{"formula": "H-terminated Si(100)-(2×1) (initially one H per dimer atom) with 0.8 H atoms per nm² replaced by F", "case": "recoil ejection of F from the surface, topmost F, bonded to 1 surface Si atom, initial velocity along the outward normal, 1.18 nm² supercell, T = 0 K", "xc": "RPBE on r²SCAN geometries", "remark": "the same calculation in r2SCAN missed its lab check on differences between elements' cohesive energies", "frozen-atom removal energy (to take neutral F far away with every atom frozen) [eV]": 5.60}
{"formula": "(110)-oriented copper with 1.4 × 10¹⁴ chlorine atoms/cm² added to its bare surface", "case": "recoil ejection of CuCl from the surface, kick along the outward normal to the group CuCl as a whole with ligands that it shared with its neighbours, which has 7 Cu-Cu and 1 Cl-Cu bonds to the surface and whose Cu lies 1.83 Å below the highest atom, 0.72 nm² cell at 0 K", "xc": "DFT (r2SCAN)", "remark": "this method missed its lab check on differences between elements' cohesive energies", "frozen-atom removal energy (to take neutral CuCl far away with every atom frozen) [eV]": 4.36}
{"formula": "H-terminated Si0.5Ge0.5(100)-(2×1) (one H per dimer atom) after addition of 4.9 HCl per nm²", "case": "recoil ejection of GeH2 from the surface, kick along the outward normal to the group GeH2 as a whole, which has 1 Ge-Si and 1 Ge-Ge bonds to the surface and whose Ge lies 3.36 Å below the highest atom, 1.22 nm² cell at 0 K", "xc": "DFT (r2SCAN)", "remark": "not checked against measurements", "frozen-atom removal energy (to take neutral GeH2 far away with every atom frozen) [eV]": 4.41}
{"formula": "α-quartz SiO2(0001) with 9.7 geminal silanols per nm²", "case": "recoil ejection of Si(OH)2 from the surface, kick along the outward normal to the group Si(OH)2 as a whole, which has 2 Si-O bonds to the surface and whose Si lies 1.00 Å below the highest atom, 1.44 nm² cell at 0 K", "xc": "RPBE on r²SCAN geometries", "remark": "not checked against measurements", "frozen-atom removal energy (to take neutral Si(OH)2 far away with every atom frozen) [eV]": 10.30}